Calculations on a neutral indium self-interstitial (Inᵢ) in Al1 As3 In2 (I4̄m2) (periodic cell with 30 atoms) with DFT (PBE) yield a largest displacement of a host atom of 2.556 Å.

Calculations on neutral hydrogen in an interstitial position (Hᵢ) in Mg1 S1 Se1 Zn1 (P3m1) (periodic cell with 36 atoms) with DFT (PBE) yield a largest displacement of a host atom of 0.586 Å.

With DFT (PBEsol), we obtain for neutral boron in an interstitial position (Bᵢ) in B27 titanium monosilicide (periodic cell with 32 atoms) a largest displacement of a host atom of 0.227 Å.

Calculations on a neutral H interstitial in RuAl2 (I4/mmm) (27-atom cell) with r2SCAN meta-GGA yield a largest displacement of a host atom of 0.209 Å.

With DFT (PBEsol), we obtain for a neutral oxygen self-interstitial (Oᵢ) in Ca1 Mg1 O2 (R3̄m) (periodic cell with 28 atoms) a largest displacement of a host atom of 0.822 Å.

With DFT (PBEsol), we obtain for neutral fluorine in an interstitial position (Fᵢ) in Ge1 Si3 (R3m) (periodic cell with 28 atoms) a largest displacement of a host atom of 0.606 Å.

Calculations on a neutral oxygen self-interstitial (Oᵢ) in matlockite-type bismuth oxybromide (periodic cell with 24 atoms) with r2SCAN+D3(BJ) yield a largest displacement of a host atom of 0.778 Å.

With DFT (PBE), we obtain for a neutral nitrogen self-interstitial (Nᵢ) in aluminum nitride (periodic cell with 36 atoms) a largest displacement of a host atom of 0.756 Å.

Calculations on a neutral silicon self-interstitial (Siᵢ) in C2 Si1 W1 (P6₃mc) (periodic cell with 32 atoms) with DFT (PBE) yield a largest displacement of a host atom of 2.014 Å.

Calculations on a neutral oxygen self-interstitial (Oᵢ) in Cd1 Mg1 O4 Zn2 (Pm) (periodic cell with 32 atoms) with r2SCAN meta-GGA yield a largest displacement of a host atom of 0.833 Å.

With DFT (PBEsol), we obtain for neutral nitrogen in an interstitial position (Nᵢ) in Mo1 W1 (Cmme) (-1.6% biaxial strain in the (001) plane (cubic {110}), 36-atom supercell) a largest displacement of a host atom of 0.364 Å.

With DFT (PBE), we obtain for a neutral gold self-interstitial (Auᵢ) in Au6 Cu1 (R3̄m) (periodic cell with 28 atoms) a largest displacement of a host atom of 1.931 Å.

With DFT (PBE), we obtain for neutral copper in an interstitial position (Cuᵢ) in Li16 N8 Nb2 O1 (R3̄) (periodic cell with 27 atoms) a largest displacement of a host atom of 2.308 Å.

With DFT (PBEsol), we obtain for a neutral nickel self-interstitial (Niᵢ) in Ge2 Ni1 Pd1 (Pmn2₁) (periodic cell with 32 atoms) a largest displacement of a host atom of 0.262 Å.

With DFT (PBEsol), we obtain for a neutral O vacancy in α-cristobalite SiO2 (P41212) (24-atom cell) (remark: doubtful) a largest displacement of a host atom of 0.892 Å.

With r2SCAN meta-GGA, we obtain for a neutral boron-site vacancy (V_B) in Al1 B1 N1 Sb1 (P3m1) (periodic cell with 36 atoms) a largest displacement of a host atom of 0.258 Å.

Calculations on a neutral gallium self-interstitial (Gaᵢ) in Ga1 In2 N3 (P3m1) (periodic cell with 36 atoms) with DFT (PBE) yield a largest displacement of a host atom of 1.323 Å.

With DFT-LDA, we obtain for a neutral indium self-interstitial (Inᵢ) in As3 In4 P1 (Pmm2) (periodic cell with 32 atoms) a largest displacement of a host atom of 0.295 Å.

Calculations on neutral copper in an interstitial position (Cuᵢ) in Nb1 S3 Te1 W1 (P3m1) (periodic cell with 24 atoms) with PBE+D3(BJ) yield a largest displacement of a host atom of 0.271 Å.

With r2SCAN meta-GGA, we obtain for a neutral S interstitial in Pb3Sn2S5 (C2/m) (30-atom cell) a largest displacement of a host atom of 1.012 Å.

With r2SCAN meta-GGA, we obtain for a neutral calcium self-interstitial (Caᵢ) in As2 Be2 Ca1 (P3̄m1) (periodic cell with 45 atoms) a largest displacement of a host atom of 0.247 Å.

Calculations on neutral nitrogen in an interstitial position (Nᵢ) in pyrite-type platinum diantimonide (Pa3̄) (periodic cell with 24 atoms) with r2SCAN meta-GGA yield a largest displacement of a host atom of 0.599 Å.

Calculations on neutral fluorine in an interstitial position (Fᵢ) in Ca3 Se4 Sn1 (Pmmm) (periodic cell with 32 atoms) with r2SCAN meta-GGA yield a largest displacement of a host atom of 0.364 Å.

Calculations on neutral oxygen in an interstitial position (Oᵢ) in wurtzite zinc sulfide (P6₃mc) (periodic cell with 36 atoms) with DFT (PBEsol) yield a largest displacement of a host atom of 0.454 Å.

Calculations on neutral hydrogen in an interstitial position (Hᵢ) in Ag5 O6 Pb2 (P3̄1m) (periodic cell with 26 atoms) with DFT (PBE) yield a largest displacement of a host atom of 0.713 Å.

With DFT (PBEsol), we obtain for a neutral cobalt self-interstitial (Coᵢ) in fluorite-type cobalt disilicide (Fm3̄m) (periodic cell with 24 atoms) a largest displacement of a host atom of 0.093 Å.

With DFT (PBE), we obtain for neutral hydrogen in an interstitial position (Hᵢ) in CuAu-ordered Ga₂PAs (P4̄m2) ((001)-oriented, in-plane biaxial strain of +1%, supercell size 32 atoms) a largest displacement of a host atom of 0.469 Å.

With DFT (PBEsol), we obtain for neutral carbon in an interstitial position (Cᵢ) in Co1 Ni2 Si6 (Immm) (periodic cell with 36 atoms) a largest displacement of a host atom of 0.626 Å.

Calculations on neutral oxygen in an interstitial position (Oᵢ) in hafnium nitride (P6₃/mmc) (periodic cell with 36 atoms) with DFT (PBEsol) yield a largest displacement of a host atom of 0.262 Å.

Calculations on a neutral B interstitial in NbRu3Al2 (Cmmm) (24-atom cell) with DFT (PBEsol) yield a largest displacement of a host atom of 0.445 Å.

Calculations on neutral hydrogen in an interstitial position (Hᵢ) in matlockite-type BaFCl (periodic cell with 24 atoms) with DFT (PBE) yield a largest displacement of a host atom of 0.092 Å.

Calculations on a neutral titanium self-interstitial (Tiᵢ) in Ag1 Ti3 (P6₃/mmc) (periodic cell with 24 atoms) with DFT (PBEsol) yield a largest displacement of a host atom of 1.865 Å.